Calculated properties

PBEsol predicts that Hf2MoPd [Fm-3m] (remark: without LO-TO splitting) has a highest zone-center phonon frequency of 193 cm⁻¹.

AM05 predicts that cubic Y6InBiO2 [Fm-3m, #225] (+1% strain along [110], no Poisson relaxation) has a density of states within about 0.2 eV of the Fermi level of 0.926 states/eV per atom.